Computed values

formula	symmetry	system	theory	remark	result
ordered Ta<sub>0.4</sub>Nb<sub>0.6</sub>N	P-6m2, hexagonal	Ta-site Hf (HfTa), 1-in-8 replacement	r²SCAN+SOC	doubtful	electronic DOS in a window of about ±0.4 eV centered on the Fermi energy 0.137 states/eV per atom
TaMoN<sub>2</sub>	P3, trigonal	neutral missing Ta atom (VTa) (6-fold site), 36-atom simulation cell	GGA-PBEsol	-	electronic DOS in a window of about ±0.4 eV centered on the Fermi energy 0.364 states/eV per atom
ordered Hf<sub>0.5</sub>Zr<sub>0.5</sub>	P-6m2, hexagonal	neutral Hf on the Zr site (HfZr), 36-atom simulation cell	optB88-vdW	-	electronic DOS in a window of about ±0.4 eV centered on the Fermi energy 0.995 states/eV per atom
SrAl4	I4/mmm	Ge substituting for Al (4-fold site), 1 in 20	GGA-PBE	-	electronic DOS in a window of about ±0.4 eV centered on the Fermi energy 0.291 states/eV per atom
Hf3SSe4Te	P3m1	neutral Se vacancy (site 2 of 4), 36-atom cell	PBE+D3(BJ)	-	electronic DOS in a window of about ±0.4 eV centered on the Fermi energy 0.290 states/eV per atom
C14 YOs<sub>2</sub>	P6<sub>3</sub>/mmc, hexagonal	-	WC	-	electronic DOS in a window of about ±0.4 eV centered on the Fermi energy 0.928 states/eV per atom
ScZnSi	P-6m2, hexagonal	Sc-site Ti (TiSc), 8.33% Ti doping	GGA-PBE	-	electronic DOS in a window of about ±0.4 eV centered on the Fermi energy 0.419 states/eV per atom
MnFePd<sub>3</sub>Ni<sub>3</sub>	P-4m2, tetragonal	neutral missing Ni atom (VNi) (next to 4 Fe, 4 Ni and 4 Pd), 32-atom simulation cell	GGA-PBEsol	-	electronic DOS in a window of about ±0.4 eV centered on the Fermi energy 0.769 states/eV per atom; spin polarization near the Fermi level -30.74 %; maximum local spin moment 3.682 μB
AlBSb<sub>2</sub>	R3m, rhombohedral	Al-site Pb (PbAl), 1-in-7 replacement	GGA-PBEsol	-	electronic DOS in a window of about ±0.4 eV centered on the Fermi energy 0.195 states/eV per atom
S-phase MgCuAl<sub>2</sub>	-	neutral interstitial H atom (H<sub>i</sub>), 32-atom simulation cell	WC	-	electronic DOS in a window of about ±0.4 eV centered on the Fermi energy 0.257 states/eV per atom
VNbO<sub>4</sub>	Imm2, orthorhombic	O-site F (F<sub>O</sub>) (next to 1 Nb and 2 V), 12.5% F doping	vdW-DF-cx	doubtful: the average over energy may be far from the value at the Fermi level itself, and can even change the other way	electronic DOS in a window of about ±0.4 eV centered on the Fermi energy 0.330 states/eV per atom; spin polarization near the Fermi level 47.07 %
cubic Laves phase ZrNi<sub>2</sub>	-	neutral Zr on the Ni site (ZrNi), 24-atom simulation cell	GGA-PBE	-	electronic DOS in a window of about ±0.4 eV centered on the Fermi energy 1.028 states/eV per atom
TaSnS<sub>2</sub>Se<sub>2</sub>	Pm, monoclinic	Se-site Sb (SbSe) (next to 2 Sn and 1 Ta), 1-in-8 replacement	r²SCAN+rVV10	-	electronic DOS in a window of about ±0.4 eV centered on the Fermi energy 0.250 states/eV per atom
Fe<sub>3</sub>Ni<sub>2</sub>	C2/m, monoclinic	neutral interstitial O atom (O<sub>i</sub>), 30-atom simulation cell	r²SCAN	-	electronic DOS in a window of about ±0.4 eV centered on the Fermi energy 0.680 states/eV per atom; spin polarization near the Fermi level -60.37 %; M<sub>tot</sub> per cell 58.77 μB; maximum local spin moment 2.943 μB
fcc Co	-	neutral interstitial H atom (H<sub>i</sub>), 27-atom simulation cell	LDA	-	electronic DOS in a window of about ±0.4 eV centered on the Fermi energy 1.193 states/eV per atom; spin polarization near the Fermi level -43.62 %; M<sub>tot</sub> per cell 41.87 μB; maximum local spin moment 1.643 μB
monoclinic NbTe<sub>2</sub>	-	Nb-site In (InNb) (site 1 of 2), 1-in-9 replacement	r²SCAN+D3(BJ)	-	electronic DOS in a window of about ±0.4 eV centered on the Fermi energy 0.451 states/eV per atom
Cu2Sb	P4/nmm	Co substituting for Cu (12-fold site), under -1.5% of biaxial strain in the (001) plane, 1 in 16	r²SCAN+rVV10	-	electronic DOS in a window of about ±0.4 eV centered on the Fermi energy 0.329 states/eV per atom; spin polarization near the Fermi level -9.99 %
TaWS<sub>4</sub>	P-6m2, hexagonal	-	SCAN	-	electronic DOS in a window of about ±0.4 eV centered on the Fermi energy 0.336 states/eV per atom
4H-Ag	P6<sub>3</sub>/mmc, hexagonal	neutral single vacancy (VAg) (site 2 of 2), 36-atom simulation cell	SCC-DFTB (tight binding)	-	electronic DOS in a window of about ±0.4 eV centered on the Fermi energy 0.353 states/eV per atom
Bi<sub>2</sub>RuFeO<sub>6</sub>	R3, rhombohedral	-	r²SCAN	not the ground state	electronic DOS in a window of about ±0.4 eV centered on the Fermi energy 0.347 states/eV per atom; spin polarization near the Fermi level -93.11 %; maximum local spin moment 3.715 μB
ordered Ga<sub>1.5</sub>Al<sub>0.5</sub>NAs	Cmm2, orthorhombic	-	GGA-PBEsol	doubtful	electronic DOS in a window of about ±0.4 eV centered on the Fermi energy 0.120 states/eV per atom
TiNiSi<sub>2</sub>	Pmmm, orthorhombic	Ni-site Co (CoNi), 1-in-8 replacement	AM05	-	electronic DOS in a window of about ±0.4 eV centered on the Fermi energy 0.528 states/eV per atom
ordered Hf<sub>0.5</sub>Ti<sub>0.5</sub>S<sub>0.5</sub>Se<sub>1.5</sub>	P3m1, trigonal	neutral Ti interstitial (Ti<sub>i</sub>), 24-atom simulation cell	PBE+D3(BJ)	doubtful	electronic DOS in a window of about ±0.4 eV centered on the Fermi energy 0.451 states/eV per atom
hcp Y	P6<sub>3</sub>/mmc, hexagonal	neutral interstitial C atom (C<sub>i</sub>), 36-atom simulation cell	GGA-PBEsol	-	electronic DOS in a window of about ±0.4 eV centered on the Fermi energy 1.604 states/eV per atom
NiAl<sub>2</sub>	P-3m1, trigonal	neutral missing Al atom (VAl), 27-atom simulation cell	r²SCAN+rVV10	-	electronic DOS in a window of about ±0.4 eV centered on the Fermi energy 0.432 states/eV per atom
ordered Ta<sub>0.5</sub>Nb<sub>1.5</sub>CN	Pmm2, orthorhombic	-	TPSS	-	electronic DOS in a window of about ±0.4 eV centered on the Fermi energy 0.541 states/eV per atom
WTe<sub>2</sub>	-	free-standing 2D crystal	GGA-PBE	-	electronic DOS in a window of about ±0.4 eV centered on the Fermi energy 0.216 states/eV per atom
Pd3Ni4	R-3m	Li substituting for Pd (next to 3 Ni and 9 Pd), 16.7% Li	GGA-PBE	-	electronic DOS in a window of about ±0.4 eV centered on the Fermi energy 1.404 states/eV per atom; spin polarization near the Fermi level -53.25 %; M<sub>tot</sub> per cell 5.975 μB; maximum local spin moment 0.785 μB
NiAs-type ScTe	P6<sub>3</sub>/mmc, hexagonal	at a (0001) biaxial strain of +1%	r²SCAN	-	electronic DOS in a window of about ±0.4 eV centered on the Fermi energy 0.727 states/eV per atom
NbMoS<sub>2</sub>Se<sub>2</sub>	P-6m2, hexagonal	-	LDA	doubtful	electronic DOS in a window of about ±0.4 eV centered on the Fermi energy 0.432 states/eV per atom
PtSeS	P3m1, trigonal	S-site Sb (SbS) (site 2 of 3), 16.7% Sb doping	LDA (VWN)	-	electronic DOS in a window of about ±0.4 eV centered on the Fermi energy 0.239 states/eV per atom
ordered TiGe<sub>0.25</sub>Si<sub>1.75</sub>	C2, monoclinic	Si-site Al (AlSi) (site 4 of 5), 14.3% Al doping	GGA-PBEsol	-	electronic DOS in a window of about ±0.4 eV centered on the Fermi energy 0.442 states/eV per atom